{"compound": "Fe₂CoMn₃ intermetallic", "space_group": "P2/m, monoclinic", "method": "PBEsol+DMFT", "remark": "not the ground state", "largest lasting moment of a d shell in the paramagnet [μB]": 0.860, "largest instantaneous moment of a d shell [μB]": 2.204, "mass enhancement of the quasiparticles": 1.852}
{"compound": "Mg₂TiGa intermetallic", "space_group": "P4/mmm, tetragonal", "method": "PBEsol+DMFT", "largest lasting moment of a d shell in the paramagnet [μB]": 0.490, "largest instantaneous moment of a d shell [μB]": 1.809, "mass enhancement of the quasiparticles": 1.470}
{"compound": "ilmenite FeTiO₃", "method": "PBEsol+DMFT", "largest lasting moment of a d shell in the paramagnet [μB]": 3.812, "largest instantaneous moment of a d shell [μB]": 3.842}
{"compound": "VNbP2", "space_group": "P-3m1", "method": "PBEsol+DMFT", "largest lasting moment of a d shell in the paramagnet [μB]": 0.335, "largest instantaneous moment of a d shell [μB]": 1.901, "mass enhancement of the quasiparticles": 1.305}
{"compound": "TiNb₂Co₆Ga₃ intermetallic", "space_group": "Immm, orthorhombic", "method": "PBEsol+DMFT", "largest lasting moment of a d shell in the paramagnet [μB]": 0.517, "largest instantaneous moment of a d shell [μB]": 1.696, "mass enhancement of the quasiparticles": 1.970}
{"compound": "NbMoSeTe3", "space_group": "P3m1", "system": "+1.5% biaxial strain in the (0001) plane", "method": "PBEsol+DMFT", "largest lasting moment of a d shell in the paramagnet [μB]": 0.327, "largest instantaneous moment of a d shell [μB]": 1.799, "mass enhancement of the quasiparticles": 1.203}
{"compound": "CoPt₃Ni₄ intermetallic", "space_group": "P4/mmm, tetragonal", "method": "PBEsol+DMFT", "largest lasting moment of a d shell in the paramagnet [μB]": 1.518, "largest instantaneous moment of a d shell [μB]": 1.857, "mass enhancement of the quasiparticles": 2.726}
{"compound": "CoSn₄ intermetallic", "space_group": "Ccce, orthorhombic", "method": "PBEsol+DMFT", "largest lasting moment of a d shell in the paramagnet [μB]": 0.085, "largest instantaneous moment of a d shell [μB]": 1.353, "mass enhancement of the quasiparticles": 1.141}
{"compound": "yttrium iron gallium carbide YFe₂Ga₂C", "space_group": "P4/mmm, tetragonal", "system": "(001)-plane biaxial strain: +1.5%", "method": "PBEsol+DMFT", "largest lasting moment of a d shell in the paramagnet [μB]": 0.564, "largest instantaneous moment of a d shell [μB]": 1.828, "mass enhancement of the quasiparticles": 1.548}
{"compound": "Mn3Ge", "space_group": "Fm-3m", "method": "PBEsol+DMFT", "largest lasting moment of a d shell in the paramagnet [μB]": 3.358, "largest instantaneous moment of a d shell [μB]": 3.557}
{"compound": "nickel phosphide NiP", "space_group": "Cmcm, orthorhombic", "system": "fixed MoP cell", "method": "PBEsol+DMFT", "largest lasting moment of a d shell in the paramagnet [μB]": 0.039, "largest instantaneous moment of a d shell [μB]": 1.023, "mass enhancement of the quasiparticles": 1.215}
{"compound": "Mg₃Sc₄Rh intermetallic", "space_group": "P4/mmm, tetragonal", "method": "PBEsol+DMFT", "largest lasting moment of a d shell in the paramagnet [μB]": 0.059, "largest instantaneous moment of a d shell [μB]": 1.194, "mass enhancement of the quasiparticles": 1.012}
{"compound": "MgLaNi₂Ga₂ intermetallic", "space_group": "C2/m, monoclinic", "method": "PBEsol+DMFT", "largest lasting moment of a d shell in the paramagnet [μB]": 0.056, "largest instantaneous moment of a d shell [μB]": 0.967, "mass enhancement of the quasiparticles": 1.149}
{"compound": "scandium niobium gallium carbide Sc₂NbGaC", "space_group": "P4/mmm, tetragonal", "method": "PBEsol+DMFT", "largest lasting moment of a d shell in the paramagnet [μB]": 0.282, "largest instantaneous moment of a d shell [μB]": 1.761, "mass enhancement of the quasiparticles": 1.160}
{"compound": "CV₂", "space_group": "P3̄m1, trigonal", "system": "under +5.4% shear between [0001] and [11̄00]", "method": "PBEsol+DMFT", "largest lasting moment of a d shell in the paramagnet [μB]": 0.073, "largest instantaneous moment of a d shell [μB]": 1.771, "mass enhancement of the quasiparticles": 1.199}
{"compound": "MoTiSSe₃", "space_group": "P3m1, trigonal", "system": "(0001)-plane biaxial strain: -0.8%", "method": "PBEsol+DMFT", "largest lasting moment of a d shell in the paramagnet [μB]": 0.074}